Simulation summary

Formula  System  Theory  Remark  Result
Al(CH₃)₂Cl + IrF₆ → Al(CH₃)₂ClF + IrF₅ reaction with all species adsorbed on Al/Ir-terminated IrAl(110)  -  harmonic transition-state theory on rev-vdW-DF2  this method missed its lab check on barriers; the surface itself rearranges; further bonds break past the saddle  lg(k_f/s⁻¹) at 200 °C, site-normalised, unit coverages 9.8; lg(k_f/s⁻¹) at 300 °C, site-normalised, unit coverages 10.3; lg(k_f/s⁻¹) at 400 °C, site-normalised, unit coverages 10.7
CH₃NCH₂CHN(CH₃)CH₃(a) → CH₃NCH₂CHN(CH₂)CH₃(a) + H(a) on NiSi(111)-Ni/Si  -  harmonic transition-state theory on rev-vdW-DF2  this method missed its lab check on barriers  log10 of the forward rate coefficient in s⁻¹ at 200 °C 3.2; log10 of the forward rate coefficient in s⁻¹ at 300 °C 5.1; log10 of the forward rate coefficient in s⁻¹ at 400 °C 6.5; base-10 logarithm of the per-site reverse rate constant in s⁻¹ at 300 °C and unit coverages 2.6
reaction Cu(P(CH3)3)(acac)* → Cu(P(CH3)3)* + acac* on Al-terminated θ-CuAl2(001)  acac: acetylacetonate  harmonic transition-state theory on r2SCAN+rVV10//rev-vdW-DF2  the same calculation in rev-vdW-DF2 missed its lab check on barriers; a bond is so stretched that an adsorbate may be little more than its pieces; the barrier may be too low, as DFT didn't follow the whole path  log10 of the forward rate coefficient in s⁻¹ at 200 °C 10.6; log10 of the forward rate coefficient in s⁻¹ at 300 °C 10.9; log10 of the forward rate coefficient in s⁻¹ at 400 °C 11.2
H loss from C₂H₆* to give C₂H₅* and H* on the N-terminated (101̄1) facet of epsilon-TaN  -  harmonic transition-state theory on r2SCAN+rVV10//rev-vdW-DF2  the same calculation in rev-vdW-DF2 missed its lab check on barriers  log10 of the forward rate coefficient in s⁻¹ at 200 °C 10.3; log10 of the forward rate coefficient in s⁻¹ at 300 °C 10.7; log10 of the forward rate coefficient in s⁻¹ at 400 °C 11.1; base-10 logarithm of the per-site reverse rate constant in s⁻¹ at 300 °C and unit coverages 1.6; log10 of the fraction of gas-phase collisions with the surface that lead to reaction at 300 °C 0.0
formation of Ti* and I* from TiI* on the Si-terminated (021) plane of C49-type TiSi₂ (axis convention a < c < b)  -  harmonic transition-state theory on rev-vdW-DF2  this method missed its lab check on barriers; the surface itself rearranges  log10 of the forward rate coefficient in s⁻¹ at 200 °C 4.2; log10 of the forward rate coefficient in s⁻¹ at 300 °C 5.6; log10 of the forward rate coefficient in s⁻¹ at 400 °C 6.6; base-10 logarithm of the per-site reverse rate constant in s⁻¹ at 300 °C and unit coverages 10.1
reaction C2H4* → 2 CH2* on Mo/N-terminated β-Mo2N(001)  -  harmonic transition-state theory on RPBE//rev-vdW-DF2  -  log10 of the forward rate coefficient in s⁻¹ at 200 °C -1.0; log10 of the forward rate coefficient in s⁻¹ at 300 °C 1.5; log10 of the forward rate coefficient in s⁻¹ at 400 °C 3.3; base-10 logarithm of the per-site reverse rate constant in s⁻¹ at 300 °C and unit coverages 0.9; log10 of the fraction of gas-phase collisions with the surface that lead to reaction at 300 °C -10.6
the reaction CHCHCHCHCCH* + O* → CHCCHCHCCH* + OH* on Mo(111)  -  harmonic transition-state theory on RPBE//rev-vdW-DF2  -  lg(k_f/s⁻¹) at 200 °C, site-normalised, unit coverages 0.3; lg(k_f/s⁻¹) at 300 °C, site-normalised, unit coverages 2.5; lg(k_f/s⁻¹) at 400 °C, site-normalised, unit coverages 4.1; base-10 logarithm of the per-site reverse rate constant in s⁻¹ at 300 °C and unit coverages -1.7
bond scission of adsorbed SiH₂Cl₂ that gives SiH₂Cl* and Cl* on rhodium (211)  -  harmonic transition-state theory on optB88-vdW//rev-vdW-DF2  the same calculation in rev-vdW-DF2 missed its lab check on barriers; it probably has a faster way to split; the saddle is mainly another motion than the bond's breaking; further bonds break past the saddle  log10 of the forward rate coefficient in s⁻¹ at 200 °C 11.9; log10 of the forward rate coefficient in s⁻¹ at 300 °C 12.1; log10 of the forward rate coefficient in s⁻¹ at 400 °C 12.1; log10 of the fraction of gas-phase collisions with the surface that lead to reaction at 300 °C 0.0
the reaction Ru(EtCp)(dmpd)* → Ru(cyclo[C(CHCH3)CHCHCHCH])(dmpd)* + H* on Ru(10-11)  dmpd: 2,4-dimethylpentadienyl  harmonic transition-state theory on r2SCAN+rVV10//rev-vdW-DF2  the same calculation in rev-vdW-DF2 missed its lab check on barriers  log10 of the forward rate coefficient in s⁻¹ at 200 °C 10.3; log10 of the forward rate coefficient in s⁻¹ at 300 °C 10.8; log10 of the forward rate coefficient in s⁻¹ at 400 °C 11.1; log10 of the fraction of gas-phase collisions with the surface that lead to reaction at 300 °C 0.0
bond scission of adsorbed SiCl₃CH₃ that gives SiCl₂CH₃* and Cl* on copper (111)  -  harmonic transition-state theory on r2SCAN+rVV10//rev-vdW-DF2  the same calculation in rev-vdW-DF2 missed its lab check on barriers  log10 of the forward rate coefficient in s⁻¹ at 200 °C 4.3; log10 of the forward rate coefficient in s⁻¹ at 300 °C 5.8; log10 of the forward rate coefficient in s⁻¹ at 400 °C 6.8; base-10 logarithm of the per-site reverse rate constant in s⁻¹ at 300 °C and unit coverages -2.0; log10 of the fraction of gas-phase collisions with the surface that lead to reaction at 300 °C -5.9
the reaction AlH(CH3)2F* + TaF4* → Ta(CH3)F4* + AlH(CH3)F* on Al-terminated Al3Ta(110)  -  harmonic transition-state theory on RPBE//rev-vdW-DF2  -  lg(k_f/s⁻¹) at 200 °C, site-normalised, unit coverages -10.5; lg(k_f/s⁻¹) at 300 °C, site-normalised, unit coverages -6.9; lg(k_f/s⁻¹) at 400 °C, site-normalised, unit coverages -4.3; base-10 logarithm of the per-site reverse rate constant in s⁻¹ at 300 °C and unit coverages -2.5
C₂H₆(a) → C₂H₅(a) + H(a) on CoSi(100)-Co/Si  -  harmonic transition-state theory on RPBE//rev-vdW-DF2  the reactant is unbound in this method, so this means little  log10 of the forward rate coefficient in s⁻¹ at 200 °C 4.0; log10 of the forward rate coefficient in s⁻¹ at 300 °C 5.4; log10 of the forward rate coefficient in s⁻¹ at 400 °C 6.4
surface reaction SiClI(a) → SiCl(a) + I(a) on the Si termination of TiSi(210) (unit cell axes b < c < a)  -  harmonic transition-state theory on RPBE//rev-vdW-DF2  -  log10 of the forward rate coefficient in s⁻¹ at 200 °C 11.0; log10 of the forward rate coefficient in s⁻¹ at 300 °C 11.3; log10 of the forward rate coefficient in s⁻¹ at 400 °C 11.5; base-10 logarithm of the per-site reverse rate constant in s⁻¹ at 300 °C and unit coverages 12.6
elementary step CH₃C(CH₂)CH₃* + * → CH₃C(CH₂)CH₂* + H* on tetragonal MoSi₂(112) with Si termination  -  harmonic transition-state theory on r2SCAN+rVV10//rev-vdW-DF2  the same calculation in rev-vdW-DF2 missed its lab check on barriers  log10 of the forward rate coefficient in s⁻¹ at 200 °C 6.5; log10 of the forward rate coefficient in s⁻¹ at 300 °C 7.8; log10 of the forward rate coefficient in s⁻¹ at 400 °C 8.7; base-10 logarithm of the per-site reverse rate constant in s⁻¹ at 300 °C and unit coverages 5.2; log10 of the fraction of gas-phase collisions with the surface that lead to reaction at 300 °C 0.0
the reaction C2H4* → CH2CH* + H* on Al/Rh-terminated RhAl(110)  -  harmonic transition-state theory on rev-vdW-DF2  this method missed its lab check on barriers  log10 of the forward rate coefficient in s⁻¹ at 200 °C 6.2; log10 of the forward rate coefficient in s⁻¹ at 300 °C 7.3; log10 of the forward rate coefficient in s⁻¹ at 400 °C 8.0; base-10 logarithm of the per-site reverse rate constant in s⁻¹ at 300 °C and unit coverages 8.9; log10 of the fraction of gas-phase collisions with the surface that lead to reaction at 300 °C -0.2
NbF_ads + H_ads -> Nb_ads + HF_ads on NbSi₂(101̄2) (Si-terminated)  -  harmonic transition-state theory on optB88-vdW//rev-vdW-DF2  the same calculation in rev-vdW-DF2 missed its lab check on barriers; only an estimate, as no saddle converged  lg(k_f/s⁻¹) at 200 °C, site-normalised, unit coverages -11.9; lg(k_f/s⁻¹) at 300 °C, site-normalised, unit coverages -7.2; lg(k_f/s⁻¹) at 400 °C, site-normalised, unit coverages -3.9
dissociation of adsorbed SiHI₂ into adsorbed SiHI and adsorbed I on the Ru/Si-terminated (110) surface of CsCl-type RuSi  -  harmonic transition-state theory on r2SCAN+rVV10//rev-vdW-DF2  the same calculation in rev-vdW-DF2 missed its lab check on barriers  log10 of the forward rate coefficient in s⁻¹ at 200 °C 8.8; log10 of the forward rate coefficient in s⁻¹ at 300 °C 9.5; log10 of the forward rate coefficient in s⁻¹ at 400 °C 10.0; base-10 logarithm of the per-site reverse rate constant in s⁻¹ at 300 °C and unit coverages 9.9
the reaction Co(iPr-dad)* → Co* + iPr-dad* on Al/Co-terminated CoAl(110)  iPr-dad: 1,4-diisopropyl-1,4-diazabutadiene  harmonic transition-state theory on RPBE//rev-vdW-DF2  the program warned about an electronic state; DFT didn't follow the whole path  log10 of the forward rate coefficient in s⁻¹ at 200 °C 3.9; log10 of the forward rate coefficient in s⁻¹ at 300 °C 5.6; log10 of the forward rate coefficient in s⁻¹ at 400 °C 6.7
MoOCl(ads) → MoO(ads) + Cl(ads) on Si-terminated Mo₅Si₃(110)  -  harmonic transition-state theory on rev-vdW-DF2  this method missed its lab check on barriers; no saddle, and the path may rise further  log10 of the forward rate coefficient in s⁻¹ at 200 °C 10.5; log10 of the forward rate coefficient in s⁻¹ at 300 °C 10.9; log10 of the forward rate coefficient in s⁻¹ at 400 °C 11.1; base-10 logarithm of the per-site reverse rate constant in s⁻¹ at 300 °C and unit coverages 11.3
the reaction C2H6* → C2H5* + H* on Al-terminated γ-TiAl(110)  -  harmonic transition-state theory on RPBE//rev-vdW-DF2  -  log10 of the forward rate coefficient in s⁻¹ at 200 °C -5.9; log10 of the forward rate coefficient in s⁻¹ at 300 °C -2.9; log10 of the forward rate coefficient in s⁻¹ at 400 °C -0.8; log10 of the fraction of gas-phase collisions with the surface that lead to reaction at 300 °C -17.5
reaction Ni(tmeda)* → Ni(CH3N(CH2)CH2CH2N(CH3)CH3)* + H* on Al/Ni-terminated NiAl(110)  tmeda: tetramethylethylenediamine  harmonic transition-state theory on r2SCAN+rVV10//rev-vdW-DF2  the same calculation in rev-vdW-DF2 missed its lab check on barriers; the barrier may be too low, as DFT didn't follow the whole path  log10 of the forward rate coefficient in s⁻¹ at 200 °C 4.6; log10 of the forward rate coefficient in s⁻¹ at 300 °C 6.1; log10 of the forward rate coefficient in s⁻¹ at 400 °C 7.1; base-10 logarithm of the per-site reverse rate constant in s⁻¹ at 300 °C and unit coverages 8.7
the reaction CH2NCH2* → CH2N* + CH2* on N/Ti-terminated TiN(100)  -  harmonic transition-state theory on r2SCAN+rVV10//rev-vdW-DF2  the same calculation in rev-vdW-DF2 missed its lab check on barriers  log10 of the forward rate coefficient in s⁻¹ at 200 °C -5.0; log10 of the forward rate coefficient in s⁻¹ at 300 °C -1.6; log10 of the forward rate coefficient in s⁻¹ at 400 °C 0.8; base-10 logarithm of the per-site reverse rate constant in s⁻¹ at 300 °C and unit coverages 5.8
the reaction CH2* → CH* + H* on Ni(111)  -  harmonic transition-state theory on rev-vdW-DF2  this method missed its lab check on barriers  log10 of the forward rate coefficient in s⁻¹ at 200 °C 10.8; log10 of the forward rate coefficient in s⁻¹ at 300 °C 11.2; log10 of the forward rate coefficient in s⁻¹ at 400 °C 11.5; base-10 logarithm of the per-site reverse rate constant in s⁻¹ at 300 °C and unit coverages 7.7
reaction Co(CO)3(NO)* → Co(CO)3* + NO* on Si-terminated CoSi2(111) precovered with 3.6 CO per nm²  1.12 nm² cell  harmonic transition-state theory on optB88-vdW//rev-vdW-DF2  the same calculation in rev-vdW-DF2 missed its lab check on clean surfaces' barriers; the path may rise further; only an estimate, as no saddle converged; may be too fast, as any rise to the separated fragments isn't counted  log10 of the forward rate coefficient in s⁻¹ at 200 °C 2.9; log10 of the forward rate coefficient in s⁻¹ at 300 °C 4.3; log10 of the forward rate coefficient in s⁻¹ at 400 °C 5.2; log10 of the unblocked reaction probability per gas-surface encounter at 300 °C (no blocking by the layer) -7.4
decomposition step of surface-bound cyclic CH₂CH₂CH₂CH₂CH₂CH₂CH₂CH₂ to cyclic CH₂CH₂CH₂CH₂CH₂CH₂CH₂CH plus adsorbed H on Ir(111)  -  harmonic transition-state theory on optB88-vdW//rev-vdW-DF2  the same calculation in rev-vdW-DF2 missed its lab check on barriers  log10 of the forward rate coefficient in s⁻¹ at 200 °C 6.1; log10 of the forward rate coefficient in s⁻¹ at 300 °C 7.3; log10 of the forward rate coefficient in s⁻¹ at 400 °C 8.1; base-10 logarithm of the per-site reverse rate constant in s⁻¹ at 300 °C and unit coverages 7.3; log10 of the fraction of gas-phase collisions with the surface that lead to reaction at 300 °C -1.2
conversion of adsorbed MoCl₅ and adsorbed SiI₃ into adsorbed MoCl₄ and adsorbed SiClI₃ on Si-terminated Mo₃Si(110)  -  harmonic transition-state theory on optB88-vdW//rev-vdW-DF2  the same calculation in rev-vdW-DF2 missed its lab check on barriers  lg(k_f/s⁻¹) at 200 °C, site-normalised, unit coverages 4.9; lg(k_f/s⁻¹) at 300 °C, site-normalised, unit coverages 6.2; lg(k_f/s⁻¹) at 400 °C, site-normalised, unit coverages 7.2; base-10 logarithm of the per-site reverse rate constant in s⁻¹ at 300 °C and unit coverages 4.2
the reaction Al(CH3CH(CH2)CH3)Br* → AlBr* + CH3CH(CH2)CH3* on Al-terminated Al3Ti(110)  -  harmonic transition-state theory on rev-vdW-DF2  this method missed its lab check on barriers  log10 of the forward rate coefficient in s⁻¹ at 200 °C 7.8; log10 of the forward rate coefficient in s⁻¹ at 300 °C 8.6; log10 of the forward rate coefficient in s⁻¹ at 400 °C 9.1; base-10 logarithm of the per-site reverse rate constant in s⁻¹ at 300 °C and unit coverages 12.7
SiHOH* dissociation into OH* and SiH* on W(110)  -  harmonic transition-state theory on rev-vdW-DF2  this method missed its lab check on barriers  log10 of the forward rate coefficient in s⁻¹ at 200 °C 4.7; log10 of the forward rate coefficient in s⁻¹ at 300 °C 6.0; log10 of the forward rate coefficient in s⁻¹ at 400 °C 7.0; base-10 logarithm of the per-site reverse rate constant in s⁻¹ at 300 °C and unit coverages 4.8
splitting of surface-bound SiHOCH(CH₂N(CH₃)₂)(CH₃) into surface-bound SiOCH(CH₂N(CH₃)₂)(CH₃) and one H adatom on the NiSi₂(111) slab terminated by silicon  -  harmonic transition-state theory on RPBE//rev-vdW-DF2  -  log10 of the forward rate coefficient in s⁻¹ at 200 °C 11.1; log10 of the forward rate coefficient in s⁻¹ at 300 °C 11.5; log10 of the forward rate coefficient in s⁻¹ at 400 °C 11.7; base-10 logarithm of the per-site reverse rate constant in s⁻¹ at 300 °C and unit coverages 11.0
splitting of RuCl(CO)* into RuCl* and CO* on the aluminum-terminated (100) face of RuAl already carrying 5.6 adsorbed iodine atoms per square nanometer  1.07 nm² cell  harmonic transition-state theory on r2SCAN+rVV10//rev-vdW-DF2  the same calculation in rev-vdW-DF2 missed its lab check on clean surfaces' barriers; the barrier may be too high, as the path starts above the reactants' lowest state; the saddle has no imaginary mode on a rigid slab; the surface itself rearranges  log10 of the forward rate coefficient in s⁻¹ at 200 °C -6.7; log10 of the forward rate coefficient in s⁻¹ at 300 °C -3.2; log10 of the forward rate coefficient in s⁻¹ at 400 °C -0.8
ScI₃ + AlCl₂ → AlCl₂I + ScI₂ reaction with all species adsorbed on Al/Sc-terminated Al₃Sc(111)  -  harmonic transition-state theory on optB88-vdW//rev-vdW-DF2  the same calculation in rev-vdW-DF2 missed its lab check on barriers; the barrier may be too low, as DFT didn't follow the whole path; a lower minimum lies just before the saddle  lg(k_f/s⁻¹) at 200 °C, site-normalised, unit coverages 4.3; lg(k_f/s⁻¹) at 300 °C, site-normalised, unit coverages 5.9; lg(k_f/s⁻¹) at 400 °C, site-normalised, unit coverages 7.0